Computed values

The (11-1) surface of Ag3P11 (space group Cm) (ending in half a plane of Ag over AgP, from the bulk band edges) was studied in HSE, where its E_vac − E_VBM equals 5.14 eV.
Within HSE, the (110) surface of Ag2Al2Te3Se (space group C2) (ending in Te over Al, Te and Al, from the bulk band edges) is found to have an E_vac − E_VBM of 5.89 eV.